First-principles data

crystal	case	functional	remark	log10 of the relative uptake rate on W(110) versus SiO<sub>2</sub> at 150 °C	log10 of the relative uptake rate on W(110) versus SiO<sub>2</sub> at 250 °C	log10 of the relative uptake rate on W(110) versus SiO<sub>2</sub> at 350 °C
clean tungsten (110) versus OH-terminated amorphous SiO<sub>2</sub> (4.1 OH/nm²)	initial uptake of tetrakis(ethylmethylamido)hafnium after the inhibitor butanal (100 Pa; a full layer wherever it stays), precursor gas at 10 Pa	transition-state theory on optB88-vdW//r2SCAN+rVV10 (no better than guessing on published processes)	r2SCAN+rVV10 missed its lab check on sticking probabilities; first steps on ideal surfaces, not a film's selectivity; one patch of a glass that a learned potential made; the slab has a lower form; this approach missed its lab check on selectivity; uptake on SiO2 may be too high; uptake on W(110) may be too high	-24.1	-21.6	-19.9